DFT results

Compound	Symmetry	Case	Theory	Remark	Result
Ta3Nb2	I4/mmm	-	mBEEF	-	DOS near EF (about ±0.2 eV) 1.423 states/eV per atom
MoPt5	P-62m	-	OFR2	-	DOS near EF (about ±0.2 eV) 1.180 states/eV per atom
SnGe7	R3	-	HSE06	-	DOS near EF (about ±0.2 eV) 0.131 states/eV per atom
NbVB8	C2/m	under 3 GPa	PBEsol	-	DOS near EF (about ±0.2 eV) 0.302 states/eV per atom
Ta3Mo2	R-3m	-	optB88-vdW	-	DOS near EF (about ±0.2 eV) 0.714 states/eV per atom
Sc3RuGa2Al3	P-62m	-	r²SCAN	-	DOS near EF (about ±0.2 eV) 0.477 states/eV per atom
ZrIr2SSe5	Cm	-	LAK	-	DOS near EF (about ±0.2 eV) 0.471 states/eV per atom
In4AlN2As3	R3m	-	HSE06	-	DOS near EF (about ±0.2 eV) 0.092 states/eV per atom
TaNi6Zn	P-6m2	-	PBEsol	-	DOS near EF (about ±0.2 eV) 0.658 states/eV per atom; shear modulus (VRH average) 83.29 GPa; E_VRH 222.1 GPa; c11 345.5 GPa; c12 171.1 GPa; c13 142.9 GPa
YbNi4Au	F-43m	-	PBEsol	doubtful	DOS near EF (about ±0.2 eV) 2.837 states/eV per atom
Ta6O	C2/m	-	rVV10	-	DOS near EF (about ±0.2 eV) 0.527 states/eV per atom
Sr2Si3Al	P-6m2	-	HISS	doubtful	DOS near EF (about ±0.2 eV) 0.390 states/eV per atom
IrPdCuGa	F-43m	under 5 GPa	r²SCAN	-	DOS near EF (about ±0.2 eV) 0.329 states/eV per atom; average vF 6.002 10⁵ m/s
Pd2In3	P-3m1	[0001] axis strained uniaxially by +1.2%	TM	-	DOS near EF (about ±0.2 eV) 0.289 states/eV per atom; uniaxial tensile stress (negative in compression) 1.742 GPa
Ta2Nb4CN2	C2	-	PBEsol	-	DOS near EF (about ±0.2 eV) 0.322 states/eV per atom; shear modulus (VRH average) 149.1 GPa; E_VRH 380.0 GPa; Voigt-Reuss-Hill Poisson ratio ν_VRH 0.274; speed of sound (longitudinal, polycrystalline) 6.684 km/s; transverse elastic wave velocity in the polycrystal 3.728 km/s
Ti2Pt2Cu2InAl	P-4m2	-	vdW-DF2	-	DOS near EF (about ±0.2 eV) 0.529 states/eV per atom
FeCu2Al4	I4/mmm	-	HSE03	-	DOS near EF (about ±0.2 eV) 0.387 states/eV per atom
YZn2	P-62m	-	SCAN+rVV10	-	DOS near EF (about ±0.2 eV) 0.680 states/eV per atom
Ti2Ta3	C2/m	-	r²SCAN	-	DOS near EF (about ±0.2 eV) 1.431 states/eV per atom
BaCuGe3	I4mm	-	optPBE-vdW	-	DOS near EF (about ±0.2 eV) 0.261 states/eV per atom
AuTi2As3	P-4m2	-	LDA	-	DOS near EF (about ±0.2 eV) 0.513 states/eV per atom
Ga3Al2N4Sb	Cm	-	PBEsol	-	DOS near EF (about ±0.2 eV) 0.170 states/eV per atom
NbWCN	Pmn2_1	-	HSE06	-	DOS near EF (about ±0.2 eV) 0.061 states/eV per atom
VRh	Cmmm	-	PBEsol	-	DOS near EF (about ±0.2 eV) 0.813 states/eV per atom; average vF 2.740 10⁵ m/s; orientationally averaged unscreened plasma frequency 4.043 eV; bulk resistivity × MFP, directional mean 11.12 10⁻¹⁶ Ω m²
VWCN	Amm2	-	r2SCAN+SOC	-	DOS near EF (about ±0.2 eV) 0.128 states/eV per atom
Ni4Au	R-3m	-	HSE06	doubtful: the cell isn't fully relaxed	DOS near EF (about ±0.2 eV) 0.466 states/eV per atom; spin polarization near EF -51.26 %; largest atomic spin magnetic moment 1.059 μ_B
HfAlSe	P4/nmm	same cell size and shape as HfGaSe	HSE06	-	DOS near EF (about ±0.2 eV) 0.259 states/eV per atom
Zr4NiCu	I422	-	WC	-	DOS near EF (about ±0.2 eV) 1.091 states/eV per atom
hcp titanium	-	[0001] axis strained uniaxially by -2%	MS-PBEl	-	DOS near EF (about ±0.2 eV) 0.954 states/eV per atom; average vF 3.118 10⁵ m/s; energy relative to the unstrained structure 3.636 meV atom⁻¹; uniaxial tensile stress (negative in compression) -2.888 GPa
TiPtS2Se2	P3m1	[1-100] axis strained uniaxially by -3%	TM	-	DOS near EF (about ±0.2 eV) 0.143 states/eV per atom
VTaSi	P4/nmm	same cell size and shape as HfTaSi	PBEsol+SOC	-	DOS near EF (about ±0.2 eV) 0.979 states/eV per atom
Zr2AgAl	Pmm2	-	PBEsol	-	DOS near EF (about ±0.2 eV) 0.756 states/eV per atom; average vF 2.967 10⁵ m/s; orientationally averaged unscreened plasma frequency 3.765 eV; bulk resistivity × MFP, directional mean 13.79 10⁻¹⁶ Ω m²